According to DFT-LDA, rutile-phase TiO₂ containing 1 Sr and 2 Ta in place of Ti atoms per 8 formula units (lowest arrangement found, stress-free, space group Cm, the ideal rutile cell's axes a ≤ b, single domain at 0 K and fixed strain) (remark: the same calculation in r2SCAN+rVV10 missed its lab check; the cell is polar, so this may be a frozen ferroelectric's response; undoped rutile TiO2 comes out much too soft) has a minimum eigenvalue of the total (electronic + ionic) dielectric tensor of 19.1, a second-largest eigenvalue of the total (electronic + ionic) dielectric tensor of 45.1 and a largest principal component of the total (electronic + ionic) static dielectric tensor of 65.9.
At the DFT-LDA level, rutile-phase TiO₂ containing 1 Al and 1 Ta in place of Ti atoms per 8 formula units (lowest arrangement found, (110) film clamped to the lattice of MoO2, space group Cm, the ideal rutile cell's axes a ≤ b, single domain at 0 K and fixed strain) (remark: the same calculation in r2SCAN+rVV10 missed its lab check; for one orientation of the dopants; the cell is polar, so this may be a frozen ferroelectric's response; undoped rutile TiO2 comes out much too soft) shows a minimum eigenvalue of the total (electronic + ionic) dielectric tensor of 39.2, a second-largest eigenvalue of the total (electronic + ionic) dielectric tensor of 70.3 and a largest principal component of the total (electronic + ionic) static dielectric tensor of 70.5.
At the DFT (PBEsol) level, rutile-phase TiO₂ containing 1 Bi and 1 Ta in place of Ti atoms per 8 formula units (lowest arrangement found, stress-free, space group Cm, the ideal rutile cell's axes a ≤ b, single domain at 0 K and fixed strain) (remark: the same calculation in r2SCAN+rVV10 missed its lab check; the cell is polar, so this may be a frozen ferroelectric's response; undoped rutile TiO2 comes out much too soft) shows a minimum eigenvalue of the total (electronic + ionic) dielectric tensor of 28.1, a second-largest eigenvalue of the total (electronic + ionic) dielectric tensor of 64.3 and a largest principal component of the total (electronic + ionic) static dielectric tensor of 78.6.
At the DFT (PBEsol) level, rutile TiO₂ ((101) film strained 25% of the way to the lattice of RuO2, space group P21/c, the ideal rutile cell's axes, single domain at 0 K and fixed strain) (remark: the same calculation in r2SCAN+rVV10 missed its lab check; functionals disagree over twofold along one direction; its symmetry isn't settled; undoped rutile TiO2 comes out much too soft) shows a minimum eigenvalue of the total (electronic + ionic) dielectric tensor of 333, a second-largest eigenvalue of the total (electronic + ionic) dielectric tensor of 397 and a largest principal component of the total (electronic + ionic) static dielectric tensor of 1040.
According to r2SCAN+rVV10 with PBEsol's Born charges and ε∞, rutile-phase TiO₂ containing 1 Nd and 1 Ta in place of Ti atoms per 8 formula units (lowest arrangement found, stress-free, space group P1, the ideal rutile cell's axes a ≤ b, single domain at 0 K and fixed strain) (remark: this method missed its lab check; functionals give different forms of the rutile cell; functionals disagree over twofold along one direction; the cell is polar, so this may be a frozen ferroelectric's response; undoped rutile TiO2 comes out much too soft) has a minimum eigenvalue of the total (electronic + ionic) dielectric tensor of 50.2, a second-largest eigenvalue of the total (electronic + ionic) dielectric tensor of 68.1 and a largest principal component of the total (electronic + ionic) static dielectric tensor of 94.2.
According to DFT (PBEsol), CaZrO₃ crystallized in a perovskite lattice ((110) film at +2% biaxial strain, space group Pnma, pseudocubic axes a ≤ b, single domain at 0 K and fixed strain) (remark: not checked against measurements) has a minimum eigenvalue of the total (electronic + ionic) dielectric tensor of 31.0, a second-largest eigenvalue of the total (electronic + ionic) dielectric tensor of 32.4 and a largest principal component of the total (electronic + ionic) static dielectric tensor of 98.0.
According to r2SCAN+rVV10 with PBEsol's Born charges and ε∞, a (110)-stacked superlattice of MgO and BeO, both in the sodium chloride structure (2 and 1 cation planes in turn, stress-free, space group P21/m, pseudocubic axes a ≤ b, single domain at 0 K and fixed strain) (remark: not checked against measurements; r2SCAN+rVV10 misses the rise in permittivity seen in real (Be,Mg)O films) has a minimum eigenvalue of the total (electronic + ionic) dielectric tensor of 7.48, a second-largest eigenvalue of the total (electronic + ionic) dielectric tensor of 8.21 and a largest principal component of the total (electronic + ionic) static dielectric tensor of 10.9.
At the r2SCAN+rVV10 with PBEsol's Born charges and ε∞ level, rutile-phase TiO₂ containing 1 La and 1 Sb in place of Ti atoms per 8 formula units (lowest arrangement found, stress-free, space group C2, the ideal rutile cell's axes a ≤ b, single domain at 0 K and fixed strain) (remark: this method missed its lab check; the rutile cell is partly reconstructed; functionals give different forms of the rutile cell; the cell is polar, so this may be a frozen ferroelectric's response; undoped rutile TiO2 comes out much too soft) shows a minimum eigenvalue of the total (electronic + ionic) dielectric tensor of 21.3, a second-largest eigenvalue of the total (electronic + ionic) dielectric tensor of 38.8 and a largest principal component of the total (electronic + ionic) static dielectric tensor of 51.9.
According to DFT (PBEsol), (B, H) co-doped rutile TiO₂ (1 Ti-site B and 1 interstitial H in 8 f.u.) (lowest arrangement found, stress-free, space group P1, the ideal rutile cell's axes a ≤ b, single domain at 0 K and fixed strain) (remark: the same calculation in r2SCAN+rVV10 missed its lab check; the cell is polar, so this may be a frozen ferroelectric's response; undoped rutile TiO2 comes out much too soft) has a minimum eigenvalue of the total (electronic + ionic) dielectric tensor of 65.1, a second-largest eigenvalue of the total (electronic + ionic) dielectric tensor of 69.7 and a largest principal component of the total (electronic + ionic) static dielectric tensor of 118.
At the DFT-LDA level, TiO₂:Mg (rutile, 1 Mg_Ti + 1 V_O in 8 f.u.) (lowest arrangement found, (001) film at 0% biaxial strain, space group Cm, the ideal rutile cell's axes a ≤ b, single domain at 0 K and fixed strain) (remark: the same calculation in r2SCAN+rVV10 missed its lab check; the cell is polar, so this may be a frozen ferroelectric's response; undoped rutile TiO2 comes out much too soft) shows a minimum eigenvalue of the total (electronic + ionic) dielectric tensor of 60.8, a second-largest eigenvalue of the total (electronic + ionic) dielectric tensor of 62.5 and a largest principal component of the total (electronic + ionic) static dielectric tensor of 88.2.
According to r2SCAN+rVV10 with PBEsol's Born charges and ε∞, perovskite-phase CaTiO₃ with Ta occupying 1 of the Ti sites and N occupying 1 of the O sites in 8 formula units (lowest arrangement found, stress-free, space group P1, pseudocubic axes a ≤ b ≤ c, single domain at 0 K and fixed strain) (remark: this method missed its lab check; functionals disagree on how polar it is; the cell is polar, so this may be a frozen ferroelectric's response; r2SCAN+rVV10 overestimates undoped CaTiO3's permittivity) has a minimum eigenvalue of the total (electronic + ionic) dielectric tensor of 134, a second-largest eigenvalue of the total (electronic + ionic) dielectric tensor of 227 and a largest principal component of the total (electronic + ionic) static dielectric tensor of 265.
At the r2SCAN+rVV10 with PBEsol's Born charges and ε∞ level, anatase-phase TiO₂ in which hafnium replaces 1 of the titanium atoms in 8 formula units ((101) film at +2% biaxial strain, space group P1, the ideal anatase cell's axes, single domain at 0 K and fixed strain) (remark: this method missed its lab check; the cell is polar, so this may be a frozen ferroelectric's response) shows a minimum eigenvalue of the total (electronic + ionic) dielectric tensor of 27.0, a second-largest eigenvalue of the total (electronic + ionic) dielectric tensor of 58.8 and a largest principal component of the total (electronic + ionic) static dielectric tensor of 101.
At the DFT (PBEsol) level, rutile TiO₂ ((110) film at -0.5% biaxial strain, space group Imma, the ideal rutile cell's axes a ≤ b, single domain at 0 K and fixed strain) (remark: the same calculation in r2SCAN+rVV10 missed its lab check; its symmetry isn't settled; undoped rutile TiO2 comes out much too soft) shows a minimum eigenvalue of the total (electronic + ionic) dielectric tensor of 180, a second-largest eigenvalue of the total (electronic + ionic) dielectric tensor of 234 and a largest principal component of the total (electronic + ionic) static dielectric tensor of 455.
At the r2SCAN+rVV10 with PBEsol's Born charges and ε∞ level, anatase TiO2 with 2 Sc for Ti and 2 Sb for Ti in 8 formula units (lowest arrangement found, stress-free, space group P2221, the ideal anatase cell's axes a ≤ b, single domain at 0 K and fixed strain) (remark: this method missed its lab check) shows a minimum eigenvalue of the total (electronic + ionic) dielectric tensor of 17.6, a second-largest eigenvalue of the total (electronic + ionic) dielectric tensor of 19.0 and a largest principal component of the total (electronic + ionic) static dielectric tensor of 20.4.
At the r2SCAN+rVV10 with PBEsol's Born charges and ε∞ level, a (110) superlattice of rock-salt SrO and BaO (3 and 1 cation planes in turn, stress-free, space group Pmmm, pseudocubic axes a ≤ b, single domain at 0 K and fixed strain) (remark: not checked against measurements) shows a minimum eigenvalue of the total (electronic + ionic) dielectric tensor of 23.7, a second-largest eigenvalue of the total (electronic + ionic) dielectric tensor of 25.5 and a largest principal component of the total (electronic + ionic) static dielectric tensor of 32.6.
According to DFT (PBEsol), rutile TiO2 with 2 La for Ti and 1 O vacancy in 16 formula units (lowest arrangement found, stress-free, space group P1, the ideal rutile cell's axes a ≤ b, single domain at 0 K and fixed strain) (remark: the same calculation in r2SCAN+rVV10 missed its lab check; the rutile cell is partly reconstructed; the rutile cell can't hold a distortion that may lower it; undoped rutile TiO2 comes out much too soft) has a minimum eigenvalue of the total (electronic + ionic) dielectric tensor of 39.0, a second-largest eigenvalue of the total (electronic + ionic) dielectric tensor of 79.0 and a largest principal component of the total (electronic + ionic) static dielectric tensor of 94.8.
According to DFT-LDA, (Al, H) co-doped rutile TiO₂ (2 Ti-site Al and 2 interstitial H in 8 f.u.) (lowest arrangement found, stress-free, space group P1, the ideal rutile cell's axes a ≤ b, single domain at 0 K and fixed strain) (remark: the same calculation in r2SCAN+rVV10 missed its lab check; undoped rutile TiO2 comes out much too soft) has a minimum eigenvalue of the total (electronic + ionic) dielectric tensor of 42.5, a second-largest eigenvalue of the total (electronic + ionic) dielectric tensor of 53.8 and a largest principal component of the total (electronic + ionic) static dielectric tensor of 76.1.
According to DFT (PBEsol), SrTiO₃ crystallized in a perovskite lattice ((110) film at -1% biaxial strain, space group Cm, pseudocubic axes a ≤ b, single domain at 0 K and fixed strain) (remark: the same calculation in r2SCAN+rVV10 missed its lab check; functionals disagree over twofold along one direction; functionals disagree on whether it's polar; the cell is polar, so this may be a frozen ferroelectric's response; its symmetry isn't settled; omits the quantum motion that keeps real SrTiO3 non-polar) has a minimum eigenvalue of the total (electronic + ionic) dielectric tensor of 322, a second-largest eigenvalue of the total (electronic + ionic) dielectric tensor of 437 and a largest principal component of the total (electronic + ionic) static dielectric tensor of 1450.
According to r2SCAN+rVV10 with PBEsol's Born charges and ε∞, a (110) superlattice of perovskite SrTiO3 and BaTiO3 (1 and 3 cation planes in turn, stress-free, space group Pm, pseudocubic axes a ≤ b, single domain at 0 K and fixed strain) (remark: this method missed its lab check; the cell is polar, so this may be a frozen ferroelectric's response; omits the quantum motion that keeps real SrTiO3 non-polar) has a minimum eigenvalue of the total (electronic + ionic) dielectric tensor of 39.1, a second-largest eigenvalue of the total (electronic + ionic) dielectric tensor of 72.5 and a largest principal component of the total (electronic + ionic) static dielectric tensor of 100.
According to DFT (PBEsol), perovskite-phase SrTiO₃ with Ba occupying 1 of the Sr sites in 8 formula units (stress-free, space group R3, pseudocubic axes a ≤ b ≤ c, single domain at 0 K and fixed strain) (remark: the same calculation in r2SCAN+rVV10 missed its lab check; a very soft mode makes the permittivity uncertain along one axis; functionals disagree over twofold along one direction; functionals disagree on how polar it is; the cell is polar, so this may be a frozen ferroelectric's response; its symmetry isn't settled; omits the quantum motion that keeps real SrTiO3 non-polar) has a minimum eigenvalue of the total (electronic + ionic) dielectric tensor of 125, a second-largest eigenvalue of the total (electronic + ionic) dielectric tensor of 285 and a largest principal component of the total (electronic + ionic) static dielectric tensor of 285.
At the r2SCAN+rVV10 with PBEsol's Born charges and ε∞ level, CaTiO₃ crystallized in a perovskite lattice ((001) film at +3% biaxial strain, space group Pmn21, pseudocubic axes a ≤ b, single domain at 0 K and fixed strain) (remark: this method missed its lab check; the cell is polar, so this may be a frozen ferroelectric's response; r2SCAN+rVV10 overestimates undoped CaTiO3's permittivity) shows a minimum eigenvalue of the total (electronic + ionic) dielectric tensor of 36.1, a second-largest eigenvalue of the total (electronic + ionic) dielectric tensor of 53.7 and a largest principal component of the total (electronic + ionic) static dielectric tensor of 56.9.
According to DFT-LDA, perovskite SrHfO3 ((110) film at +2% biaxial strain, space group Pnma, pseudocubic axes a ≤ b, single domain at 0 K and fixed strain) (remark: not checked against measurements) has a minimum eigenvalue of the total (electronic + ionic) dielectric tensor of 27.4, a second-largest eigenvalue of the total (electronic + ionic) dielectric tensor of 29.5 and a largest principal component of the total (electronic + ionic) static dielectric tensor of 40.3.
At the r2SCAN+rVV10 with PBEsol's Born charges and ε∞ level, rutile-phase TiO₂ containing 1 Al and 1 Ta in place of Ti atoms per 8 formula units (lowest arrangement found, (101) film clamped to the lattice of SnO2, space group P1, the ideal rutile cell's axes, single domain at 0 K and fixed strain) (remark: this method missed its lab check; a very soft mode makes the permittivity uncertain normal to the film; for one orientation of the dopants; the cell is polar, so this may be a frozen ferroelectric's response; undoped rutile TiO2 comes out much too soft) shows a minimum eigenvalue of the total (electronic + ionic) dielectric tensor of 69.2, a second-largest eigenvalue of the total (electronic + ionic) dielectric tensor of 132 and a largest principal component of the total (electronic + ionic) static dielectric tensor of 196.
At the r2SCAN+rVV10 with PBEsol's Born charges and ε∞ level, rutile TiO₂ codoped with 2 Al_Ti and 2 F_O per 8 f.u. (lowest arrangement found, stress-free, space group Cm, the ideal rutile cell's axes a ≤ b, single domain at 0 K and fixed strain) (remark: this method missed its lab check; undoped rutile TiO2 comes out much too soft) shows a minimum eigenvalue of the total (electronic + ionic) dielectric tensor of 34.5, a second-largest eigenvalue of the total (electronic + ionic) dielectric tensor of 48.6 and a largest principal component of the total (electronic + ionic) static dielectric tensor of 65.6.
At the r2SCAN+rVV10 with PBEsol's Born charges and ε∞ level, rutile-phase TiO₂ containing 2 Sc and 1 W in place of Ti atoms per 8 formula units (lowest arrangement found, stress-free, space group Imm2, the ideal rutile cell's axes a ≤ b, single domain at 0 K and fixed strain) (remark: this method missed its lab check; the cell is polar, so this may be a frozen ferroelectric's response; undoped rutile TiO2 comes out much too soft) shows a minimum eigenvalue of the total (electronic + ionic) dielectric tensor of 29.6, a second-largest eigenvalue of the total (electronic + ionic) dielectric tensor of 97.9 and a largest principal component of the total (electronic + ionic) static dielectric tensor of 113.
At the DFT-LDA level, Ruddlesden-Popper Sr3Hf2O7 ((001) film at 0% biaxial strain, space group Cmc21, the ideal Ruddlesden-Popper cell's axes a ≤ b, single domain at 0 K and fixed strain) (remark: not checked against measurements) shows a minimum eigenvalue of the total (electronic + ionic) dielectric tensor of 17.0, a second-largest eigenvalue of the total (electronic + ionic) dielectric tensor of 23.0 and a largest principal component of the total (electronic + ionic) static dielectric tensor of 29.7.
According to DFT (PBEsol), (Sc, Li) co-doped rutile TiO₂ (1 Ti-site Sc and 1 interstitial Li in 8 f.u.) (lowest arrangement found, stress-free, space group P1, the ideal rutile cell's axes a ≤ b, single domain at 0 K and fixed strain) (remark: the same calculation in r2SCAN+rVV10 missed its lab check; functionals disagree on whether it's polar; the cell is polar, so this may be a frozen ferroelectric's response; undoped rutile TiO2 comes out much too soft) has a minimum eigenvalue of the total (electronic + ionic) dielectric tensor of 53.9, a second-largest eigenvalue of the total (electronic + ionic) dielectric tensor of 127 and a largest principal component of the total (electronic + ionic) static dielectric tensor of 168.
At the DFT (PBEsol) level, perovskite-phase SrTiO₃ with Y occupying 2 of the Sr sites and Al occupying 2 of the Ti sites in 8 formula units (one quasi-random cell, stress-free, space group P1, pseudocubic axes a ≤ b ≤ c, single domain at 0 K and fixed strain) (remark: the same calculation in r2SCAN+rVV10 missed its lab check; the cell is polar, so this may be a frozen ferroelectric's response; omits the quantum motion that keeps real SrTiO3 non-polar) shows a minimum eigenvalue of the total (electronic + ionic) dielectric tensor of 59.3, a second-largest eigenvalue of the total (electronic + ionic) dielectric tensor of 85.6 and a largest principal component of the total (electronic + ionic) static dielectric tensor of 105.
At the r2SCAN+rVV10 with PBEsol's Born charges and ε∞ level, perovskite-phase CaTiO₃ with Si occupying 1 of the Ti sites in 8 formula units (stress-free, space group P-1, pseudocubic axes a ≤ b ≤ c, single domain at 0 K and fixed strain) (remark: this method missed its lab check; functionals disagree over twofold along one direction; r2SCAN+rVV10 overestimates undoped CaTiO3's permittivity) shows a minimum eigenvalue of the total (electronic + ionic) dielectric tensor of 154, a second-largest eigenvalue of the total (electronic + ionic) dielectric tensor of 171 and a largest principal component of the total (electronic + ionic) static dielectric tensor of 209.
At the DFT (PBEsol) level, Be-alloyed rock-salt MgO containing 4 Be in place of Mg per 16 formula units (lowest arrangement found, stress-free, space group Pmn21, pseudocubic axes a ≤ b ≤ c, single domain at 0 K and fixed strain) (remark: the same calculation in r2SCAN+rVV10 missed its lab check; r2SCAN+rVV10 misses the rise in permittivity seen in real (Be,Mg)O films) shows a minimum eigenvalue of the total (electronic + ionic) dielectric tensor of 8.49, a second-largest eigenvalue of the total (electronic + ionic) dielectric tensor of 9.10 and a largest principal component of the total (electronic + ionic) static dielectric tensor of 9.44.
At the DFT-LDA level, perovskite SrTiO3 with 1 Ba for Sr in 4 formula units ((110) film at -2% biaxial strain, space group Pmm2, pseudocubic axes a ≤ b, single domain at 0 K and fixed strain) (remark: the same calculation in r2SCAN+rVV10 missed its lab check; functionals disagree over twofold along one direction; functionals disagree on how polar it is; for one orientation of the dopants; the cell is polar, so this may be a frozen ferroelectric's response; omits the quantum motion that keeps real SrTiO3 non-polar) shows a minimum eigenvalue of the total (electronic + ionic) dielectric tensor of 109, a second-largest eigenvalue of the total (electronic + ionic) dielectric tensor of 419 and a largest principal component of the total (electronic + ionic) static dielectric tensor of 464.
According to DFT-LDA, rutile TiO₂ with 4 Ti replaced by La and 2 oxygen vacancies in a supercell of 8 formula units (lowest arrangement found, stress-free, space group Cc, the ideal rutile cell's axes a ≤ b, single domain at 0 K and fixed strain) (remark: the same calculation in r2SCAN+rVV10 missed its lab check; the rutile cell is probably only metastable; the rutile cell is partly reconstructed; undoped rutile TiO2 comes out much too soft) has a minimum eigenvalue of the total (electronic + ionic) dielectric tensor of 18.3, a second-largest eigenvalue of the total (electronic + ionic) dielectric tensor of 18.5 and a largest principal component of the total (electronic + ionic) static dielectric tensor of 28.7.